Computed values

amorphous InGaZnO4 with a surface OH density of 6.9 nm⁻², reaction O-H* + SiMe3(NHSiMe3) → O-SiMe3* + SiMe3(NH2) (first ligand exchange), 1.16 nm² supercell by r2SCAN+rVV10 (remark: one patch of a glass that a learned potential made; charges from the smooth valence density) -> Bader charge of the reacting O atom at the transition state -1.29 e, Bader charge of the reacting H atom at the transition state 0.52 e, Bader charge of the reacting Si atom at the transition state 2.85 e, Bader charge of the reacting N atom at the transition state -1.78 e
regular C-C bond with added NH near the interface of SiO2 on the polar faces of 4H-SiC (model 4), 1.1 Å from the SiO2/4H-SiC(0001) Si-face interface (interface 1), on the 4H-SiC side by r²SCAN (remark: one site in one model; one charge is only metastable; a lower structure may be missing; the defect moves or rebonds away from this site; its depth differs with its charge; the same calculation in HSE06 missed its lab check) -> transition level above valence band of 4H-SiC (+2/+1) -0.64 eV
Si0.5Ge0.5(100), with OH on each dimer's Si and H on its Ge, on alternate sides of the row, etch step (*GeH)(*Si)2Si(OH) + HF(g) → (*GeH)(*Si)2SiF + H2O(g) (HF replacing OH), at the Si that starts bonded to O at 1.66, Si at 2.35, Si at 2.36 and Ge at 2.47 Å, whose 1.66 Å bond breaks, 1.22 nm² cell by rev-vdW-DF2//r2SCAN+rVV10 (remark: r2SCAN+rVV10 missed its lab check on barriers; one random arrangement of the alloy) -> activation barrier (from the adsorbed state) 1.03 eV, transition-state energy (relative to the separated reactants) 0.37 eV, reverse barrier (from the adsorbed products) 1.17 eV
monoclinic ZrO2, C_O–Hf_Zr, charge +1, spin 1/2, on the O site with 3 Zr at a mean 2.09 Å, about C1 symmetry, nucleus: Hf with 6 O at 2.08 to 2.27 Å and 1 C at 2.22 Å, part of the defect, 2.22 Å from the atom with the most spin by PBEsol on HSE06 geometries -> net spin on the atom (in its Voronoi cell) 0.022 electrons
first transition state in the aqueous cleavage of the Si-N bond of Si(OSiH3)3-NHSiH3 (a cluster model of silicon oxynitride) by HF2⁻ with NH4⁺, 3 further explicit waters, etchant at 1 mol/L, its parts already together, associative path; at this point: Si-F forms and H transfer by B3LYP-D4/C-PCM -> Si-N distance (bond to the leaving group) 1.703 Å, magnitude of the imaginary frequency 100 cm-1, Si-F distance (forming bond) 2.343 Å, angle between the forming bond and the bond to the leaving group 80 degrees
gaseous ZnCl(iPr-amd), name: chloro(N,N'-diisopropylacetamidinato)zinc by binary-encounter-Bethe (BEB) theory on G0W0 levels//ωB97X-D3(BJ) (remark: not checked against measurements) -> electron energy at the peak of the ionization cross section 78 eV
cubic Sc2O3 (space group Ia-3), Zr_Sc–H_i, ground-state configuration in each charge state by HSE06 (remark: the pair may not be bound; not checked against measurements) -> transition level above the valence band top at a hydrostatic volume change of -1.5% (0/-2) 5.537 eV, transition level above the valence band top at a hydrostatic volume change of +1.5% (0/-2) 5.431 eV, transition level above the valence band top at -2% biaxial strain in the (001) plane in the most favourable orientation (0/-2) 5.501 eV, transition level above the valence band top at +2% biaxial strain in the (001) plane in the most favourable orientation (0/-2) 5.317 eV, transition level above the valence band top at -1% strain under uniaxial stress along [110] in the most favourable orientation (0/-2) 5.479 eV, transition level above the valence band top at +1% strain under uniaxial stress along [110] in the most favourable orientation (0/-2) 5.450 eV
4H-SiC, C_Si–Cl_C, 4H polytype, charge 0, spin 1/2, on the hexagonal site of C and the quasi-cubic site of Si, about Cs symmetry, nucleus: Si with 4 C at 1.88 to 1.91 Å and 1 Si at 2.65 Å, 2.65 Å from the atom with the most spin, mean of 2 alike by PBEsol on HSE06 geometries (remark: the isotropic part lacks core polarization) -> isotropic ²⁹Si hyperfine coupling a -24.1 MHz, axial ²⁹Si hyperfine coupling b (A∥ = a + 2b) -1.43 MHz
gas-phase dissociative ionization e⁻ + Mn(OH)(acac) → Mn(acac)⁺ + OH + 2 e⁻, acac: acetylacetonato by r2SCAN-D4//ωB97X-D3(BJ) (remark: not checked against measurements) -> thermochemical threshold energy at 0 K 10.53 eV
attack of aqueous F⁻, accompanied by NH4⁺, on SiCN (modeled by the Si(CH2SiH3)(OH)2-NHSiH3 cluster) with rupture of the Si–N bond, 3 additional explicit water molecules, 1 M preassociated etchant, associative pathway by LC-ωPBE-D3(BJ)/SMD//B3LYP-D4 (remark: this method missed its lab check) -> Gibbs energy of the reactant complex relative to the separated reactants (25 °C) 22.7 kJ/mol, Gibbs energy of the first transition state relative to the separated reactants (Si-F forms, 25 °C) 55.5 kJ/mol, Gibbs energy of the first intermediate relative to the separated reactants (adduct, 25 °C) 44.5 kJ/mol, Gibbs energy of the second transition state relative to the separated reactants (H transfer, 25 °C) 53.8 kJ/mol, Gibbs energy of the second intermediate relative to the separated reactants (adduct, 25 °C) 35.1 kJ/mol, Gibbs energy of the third intermediate relative to the separated reactants (adduct, 25 °C) 40.4 kJ/mol
amorphous oxide of Ga and Zn in the atomic ratio 1:2, O atom (bonded to 2 Ga and 2 Zn; 3.76 Å from the defect) at interstitial H (charge +1; as a hydroxyl; nearest metals Ga at 2.4 Å, Zn at 2.5 Å, Zn at 2.6 Å, Zn at 2.8 Å and Ga at 2.9 Å) by r²SCAN (remark: such values missed their lab check; a learned potential made the glass; includes a lasting rearrangement of the glass) -> quadrupole coupling C_Q of ¹⁷O -3.51 MHz, field-gradient asymmetry η 0.21
extra K atom at an interstitial site near the amorphous SiO2/amorphous InGaZnO4 interface, 2.0 Å into the amorphous SiO2 from interface 2, bonded to 6 O at charge +1 by TASK (remark: one site in one model; shallow levels aren't counted) -> stable charge across the gap of amorphous InGaZnO4 1 e
(0001)-oriented wurtzite AlN between shorted (111)-oriented platinum electrodes, 8 cation planes thick, fcc Pt strained to fit the film, abrupt single-domain model, with 1/3 N removed and 1/3 O added for each outermost cation at its top interface, polarized away from the top interface by LDA on r2SCAN+rVV10 geometries (remark: not checked against measurements; an electrode reconstructed; an electrode reconstructed in the reference capacitor; includes any change in the interface's reconstruction) -> energy change from the stoichiometric interface (relative to N2 and O2 at 0 K, uncorrected) -3.48 eV per N replaced
SiMe3(NHSiMe3) adsorbed on fluorinated bixbyite In2O3(111), with 3.4 bridging F per nm², coverage 0.56 per nm², intact by r2SCAN+rVV10 -> deformation energy of the surface 0.35 eV, deformation energy of the adsorbate 0.50 eV, interaction energy of the deformed adsorbate and surface -2.02 eV, nonlocal dispersion term of the adsorption energy -0.71 eV
amorphous oxide of In and Zn in the atomic ratio 2:1, Zn atom (bonded to 5 O; 2.85 Å from the defect) at interstitial H (charge -1; as H on metal; nearest metals Zn at 1.9 Å, In at 2.0 Å, Zn at 2.1 Å, Zn at 2.8 Å and In at 3.3 Å) by LAK on r2SCAN geometries (remark: such values missed their lab check; a learned potential made the glass; usually not the lowest form at this charge) -> quadrupole coupling C_Q of ⁶⁷Zn -23.8 MHz
amorphous Al2O3 with an amorphous ZrO2 overlayer, O vacancy (charge -1; spin moment 1 μB; 0.1 Å into the amorphous Al2O3 from the interface; nearest its centre are Al at 1.7 Å, Zr at 2.0 Å and Zr at 2.2 Å) in a stack by PBEsol on HSE06 geometries (remark: atoms' shifts narrowly missed their lab check; one small model of the interface) -> initial-state O 1s binding-energy shift caused by the defect (one atom 3.4 Å from the defect's centre, the higher in value of 2 sorts there) -0.13 eV, initial-state Al 2p binding-energy shift caused by the defect (one atom 3.4 Å from the defect's centre) -0.17 eV, initial-state O 1s binding-energy shift caused by the defect (one atom 3.5 Å from the defect's centre) -0.13 eV, initial-state Zr 3d binding-energy shift caused by the defect (one atom 3.5 Å from the defect's centre) -0.48 eV
Si–H bond-breaking reaction of SiH(OH)2-H with water in the aqueous phase, associative route in pure H₂O, 3 explicit waters in addition to the reactants by DLPNO-CCSD(T)/CBS//B3LYP-D4 plus ωB97M-V/SMD solvation (remark: this method missed its lab check; the change with temperature is unreliable) -> log10 of the Eyring rate per bond in s⁻¹ (80 °C, in pure water) -5.0, log10 of the Eyring rate per bond in s⁻¹ (160 °C, in pure water) -3.3
ZrSiO4 (space group I41/amd), Y on Zr's site next to Y on Zr's site, charge -1, spin 1/2, about Cs symmetry, nucleus: Y with 8 O at 2.17 to 2.39 Å, part of the defect, 2.34 Å from the atom with the most spin by DD-PBE0 on HSE06 geometries -> net spin on the atom (in its Voronoi cell) -0.004 electrons
bilayer of SnSSe (Se-Sn-S from the bottom) on GaSe in AbbA AbC stacking, registry given bottom first, anions in caps, strained to a shared lattice constant a by rev-vdW-DF2 (remark: not checked against measurements) -> electrostatic potential step (vacuum above minus below) -408.6 mV
an extra Co atom in amorphous Nb2O5, charge +1, Fermi level at mid-gap, mean over cells' lowest sites by HSE06 on r2SCAN geometries (remark: not checked against measurements; a learned potential made the glass; charge or spin leaves the guest in some cells; an electronic state is unsure) -> solution energy (against a free Co atom) -4.39 eV
amorphous oxide of Ga and Zn in the atomic ratio 1:1, O atom (bonded to 4 Zn; 3.07 Å from the defect) at an O vacancy holding one H (charge -1; as H on metal; the missing O was bonded to 2 Ga and 1 Zn; nearest metals Ga at 1.9 Å, Zn at 2.1 Å, Ga at 2.6 Å, Zn at 3.0 Å and Zn at 3.1 Å) by r²SCAN (remark: such values missed their lab check; a learned potential made the glass; metals trap two of the electrons) -> quadrupole coupling C_Q of ¹⁷O -2.47 MHz, field-gradient asymmetry η 0.78
the reaction CCHCHCHC* → CHCHCHC* + C* on Ru/Si-terminated CsCl-type RuSi(110) precovered with 14.4 Si per nm², 0.97 nm² cell by RPBE//rev-vdW-DF2 (remark: the barrier may be too high, as the path starts above the reactants' lowest state; the surface itself rearranges; the layer rearranges into a higher form than its reference, and a lower one may exist) -> energy of the transition state less that on the clean surface, both relative to the gas -1.18 eV
a shorted capacitor of tetragonal (P4mm) PbTiO3 (001) between Co-ended CoAl(001) electrodes, 16 cation planes thick, ending in TiO2 below and PbO above, CsCl-type CoAl strained to fit the film, abrupt single-domain model, polarized away from the top interface by PBEsol with a finer k-mesh on r2SCAN+rVV10 geometries (remark: the same calculation in HSE06 missed its lab check; sensitive to spin; carriers spilled into the film in r2SCAN+rVV10, so barriers and fields reflect a pinned band edge, not the interface) -> electron barrier (interface that the polarization points away from) 0.53 eV, electron barrier (interface that the polarization points toward) -0.28 eV, hole barrier (interface that the polarization points away from) 1.12 eV, hole barrier (interface that the polarization points toward) 1.93 eV
cubic ZnS, Ta_i center by HSE06 (remark: a lower state may be missing; this method missed its lab check on levels) -> zero phonon line (hole capture at charge +1) 2.35 eV, relaxation energy (hole capture at charge +1) 0.59 eV, mean phonon energy (hole capture at charge +1) 26 meV, lower bound on the Huang Rhys factor (hole capture at charge +1) 23.0, classical barrier to nonradiative capture (hole capture at charge +1) 1.30 eV, emission peak if radiative (hole capture at charge +1) 1.76 eV
ZnO:P (P63mc, [P] = 1.2×10²¹ cm⁻³, 2.78% of Zn sites), q = 0 dopants in a periodic supercell, undoped-host r2SCAN lattice parameters, site symmetry Cs, scalar-relativistic by LAK on r2SCAN geometries (remark: not checked against measurements; another form is close in energy, and other methods may prefer it) -> Fermi level above the conduction band edge 0.953 eV
free-standing 6-cation-layer (01-11) slab of hexagonal P-3m1 La2O3, Miller indices referred to a 3.9 × 3.9 × 6.1 Å cell, 2×1 surface cell, 3 NH3 adsorbed per 55 Å² cell on each surface by r2SCAN+rVV10 (remark: not checked against measurements) -> change from the bulk in the spacing between cation layers 1 and 2 (counted from the surface, mean of both faces) -0.8 %, change from the bulk in the spacing between cation layers 2 and 3 (counted from the surface, mean of both faces) 1.7 %, change from the bulk in the spacing between cation layers 3 and 4 (counted from the surface, mean of both faces) -0.5 %
hydroxylated rutile SnO2(110) with 4.7 terminal and 4.7 bridging OH per nm², C atom (in C4H12N2Sn; bonded to 3 H and N; one of 4 alike) of the adsorbed product of the step O-H* + O-Sn(NMe2)3* → (O)2Sn(NMe2)2* + HNMe2 (earlier: Sn(NMe2)4 binds at O-H and loses NMe2 as HNMe2), areal coverage of 0.78 per square nanometer by PBEsol ΔSCF on r2SCAN+rVV10 geometries (remark: its lab check passed, but had no case like this; the product may have lower forms) -> core-level C 1s binding energy (from the vacuum level of the adsorbate-free surface, calibrated to one measured line) 291.13 eV
amorphous hydrogenated silicon-rich nitride (SiN:H) with 13 atomic percent hydrogen (simulation cell Si52N56H16), reaction Si-H + NH3 → Si-NH2 + H2 of one molecule with one Si-H bond, 1.49 Å bond taken as typical, attacked Si (1 H, 2 N, 1 Si), leaving H (1 Si) by r2SCAN+rVV10 (remark: this method missed its lab check on reaction energies; the glass is a bond-switching model) -> free energy of reaction (each gas at 1 bar, with the by-product removed to the gas, 25 °C) -0.60 eV, free energy of reaction (each gas at 1 bar, with the by-product removed to the gas, 400 °C) -0.47 eV, free energy of reaction (each gas at 1 bar, with the by-product removed to the gas, 900 °C) -0.35 eV
α-Al2O3 (space group R-3c), Hf_Al–V_Al, charge +1, spin 3/2, about C1 symmetry, nucleus: Hf with 6 O at 1.92 to 2.25 Å, part of the defect, 4.34 Å from the atom with the most spin by DD-PBE0 on HSE06 geometries (remark: the ground state is unsure; the isotropic part lacks core polarization) -> isotropic ¹⁷⁷Hf hyperfine coupling a -0.44 MHz, axial ¹⁷⁷Hf hyperfine coupling b (A∥ = a + 2b) 0.04 MHz
Ta-substituted R3m InGaZnO4 (Ga-site fraction 4%, dopant density 4.9×10²⁰ cm⁻³), crystal with separate Ga and Zn layers, neutral dopants in a periodic supercell, undoped r2SCAN lattice parameters, without SOC by LAK on r2SCAN geometries (remark: the same calculation in HSE06 missed its lab check) -> theoretical change in the band gap on doping (between the host-like band edges) 0.000 eV
gas-phase reaction Hf(MeCp)2(CH3)2 + cyclo[NHSiH2NHSiH2] → Hf(NHSiH2NHSiH2(cyclo[C(CH3)CHCHCHCH]))(MeCp)(CH3)2, second reactant: a molecular model of a silazane ring of two Si; surface modeled: silicon nitride by transition-state theory with Eckart tunneling on ωB97M-V//ωB97X-D3(BJ) (remark: not checked against measurements; a structure keeps a stray imaginary mode; a lower saddle may exist) -> log10 of the rate constant in cm³ molecule⁻¹ s⁻¹ (100 °C, high-pressure limit) -34.7, log10 of the rate constant in cm³ molecule⁻¹ s⁻¹ (200 °C, high-pressure limit) -30.8, log10 of the rate constant in cm³ molecule⁻¹ s⁻¹ (300 °C, high-pressure limit) -28.3, log10 of the rate constant in cm³ molecule⁻¹ s⁻¹ (400 °C, high-pressure limit) -26.5
bare bixbyite Y2O3(111), etch step *Y + *OH + HCl(g) → *Y-Cl + H2O(g) (HCl turning OH into H2O; once the site has reacted with 1 HCl), 1.94 nm² cell by transition-state theory on RPBE//r2SCAN+rVV10 (remark: not checked against measurements) -> log10 of the rate of crossing the barrier in s⁻¹ (from the gas at 1 Torr, per free site, 25 °C) -7.5, log10 of the rate of crossing the barrier in s⁻¹ (from the gas at 1 Torr, per free site, 250 °C) -3.1, log10 of the rate of crossing the barrier in s⁻¹ (from the gas at 1 Torr, per free site, 600 °C) -0.6